Computed values

[GGA-PBE] BiSb3Te4Se2, sheet (remark: doubtful): electron affinity = 4.28 eV
[GGA-PBEsol] Zn3S2Se in P3m1, no. 156, (11-20) surface, slab thickness = 7.7 Å: electron affinity = 3.67 eV
[GGA-PBE] TaAlO4 in C2/m, no. 12, (110) surface, slab thickness = 7.2 Å: electron affinity = 3.20 eV
[GGA-PBE] ZrCdY2O6 in P21/c, no. 14, (001) surface, slab thickness = 8.6 Å: electron affinity = 3.21 eV
[GGA-PBE] GeSiN2O in P21, no. 4, (001) surface, slab thickness = 9.6 Å: electron affinity = 3.76 eV
[GGA-PBEsol] AlGaScN3 in I4mm, no. 107, (110) surface, slab thickness = 4.3 Å: electron affinity = 2.88 eV
[HSE] Al2NP in P3m1, (11-20) surface, 3.5 Å film: electron affinity = 2.78 eV
[LDA] BiNbS2Se2 in Pm, sheet, 3 layers (remark: doubtful): electron affinity = 5.57 eV
[PBEsol+U] VAlO4 in I-4m2, no. 119, (100) surface, slab thickness = 7.4 Å: electron affinity = 6.35 eV
[HSE06@PBE] ordered Sn0.5Ge0.5Sb2Te4 in P2/m, no. 10, sheet, 1 monolayer: electron affinity = 3.98 eV
[PBE+D3] BiAl4As2Sb in R3m, no. 160, (11-20) surface, slab thickness = 8.5 Å: electron affinity = 3.85 eV
[PBE+D3(BJ)] 4H-SnSe2 in P63mc, sheet, 5 layers (remark: doubtful): electron affinity = 5.40 eV [lab value: SnSe2 (P-3m1): electron affinity = 5.18 eV (n-type)]
[HSE] SnGeSi in C2/m, no. 12, (110) surface, 7.9 Å thick hydrogen-passivated film: electron affinity = 3.05 eV
[GGA-PBEsol] ordered ScSbSe1.5Te1.5, sheet (remark: doubtful): electron affinity = 4.66 eV
[GGA-PBEsol] ordered MnS0.5Te0.5 in R3m, no. 160, (11-20) surface, slab thickness = 4.2 Å: electron affinity = 4.47 eV
[GGA-PBEsol] MoO3-II in P21/m, sheet, 2 layers: electron affinity = 6.80 eV [lab value: MoO3 (Pnma): electron affinity = 6.4 eV]
[PW91] VGaC2 in P63mc, no. 186, (11-20) surface, slab thickness = 5.0 Å: electron affinity = 4.17 eV
[HSE] ordered In0.2Ga0.8As in I-4, no. 82, (100) surface, slab thickness = 4.6 Å: electron affinity = 4.02 eV
[RPBE] Sc2YN3 in I4/mmm, no. 139, (110) surface, slab thickness = 4.6 Å: electron affinity = 2.08 eV
[LDA] Bi3SbTe6 in Cm, no. 8, sheet, 1 monolayer: electron affinity = 4.61 eV
[LDA] SnCs2I6 in Fm-3m, no. 225, (111) surface, slab thickness = 7.0 Å: electron affinity = 5.38 eV
[PBE+D3(BJ)] Bi2Te2S in R3m, no. 160, sheet, 2-layer stack (remark: doubtful): electron affinity = 4.11 eV
[r²SCAN] Ti3SeS2 in Cm, (010) surface, 6.5 Å film: electron affinity = 3.69 eV
[HSE06@PBE] GeSi2N4 in P21/m, no. 11, (010) surface, slab thickness = 4.4 Å: electron affinity = 4.94 eV